DFT results

A surface Ru atom (bonded to 6 Al and 4 Ru, and to Cl of the adsorbate; level with the adsorbate-free surface's top heavy atom; one of 2 alike) beside reacted ClF3 (split into Cl (on Al and Ru), F (on Al and Ru) and 2 × F (on Al)) on clean RuAl(110) (adsorbed at an areal density of 1.00/nm²) was studied in PBEsol ΔSCF on r2SCAN+rVV10 geometries (remark: its lab check passed, but had no case like this; other products may be lower), where its Ru 3d5/2 CLS relative to the substrate component equals -0.11 eV.